First-principles data

The (111) surface of EuPdH3 (Pm-3m) (ending in EuH3 over Pd) was studied in r2SCAN, where its workfunction equals 1.90 eV.

Within r2SCAN+rVV10, the (1 0 0) surface of CdSnAs2 (P-4m2, #115) (terminated by SnAs over CdAs) is found to have a workfunction of 4.37 eV.

Within r2SCAN, the (1 1 1) surface of Ru2VGa (Fm-3m, #225) (terminated by half a plane of Ru over V) is found to have a workfunction of 4.18 eV.

The (100) surface of Zr2Al3 (Fdd2) (ending in ZrAl over Al) was studied in r2SCAN, where its workfunction equals 3.85 eV.

The (0 0 1) surface of CaAuIn (Pnma, #62) (terminated by Ca over Au) was studied in r2SCAN, where its workfunction equals 3.05 eV.

Within r2SCAN, the (1 0 0) surface of ScNi (Pm-3m, #221) (terminated by Ni over Sc) is found to have a workfunction of 4.42 eV.

The (110) surface of Y5Ir2In4 (Pbam) (ending in half a plane of In over YIr) was studied in r2SCAN, where its workfunction equals 3.80 eV.

Within r2SCAN, the (0 1 0) surface of Ti3GeN (Cmcm, #63) (terminated by Ge over 2 Ti) is found to have a workfunction of 4.81 eV.